alpha-cristobalite SiO₂ (101) surface carrying 4.9 × 10¹⁴ single silanols/cm², band of the antisymmetric deformation of CH3 bonded to In (4 modes per cell) at the reacting site after the step O-SiMe3* + InMe3 → O-InMe2* + SiMe4 (earlier: SiMe3(NMe2) binds at O-H and loses NMe2 as HNMe2), 1.6 nm² cell | rev-vdW-DF2 (remark: not checked against measurements; the product may have lower forms) | IR intensity per cell with the field normal to the surface 2.0 km/mol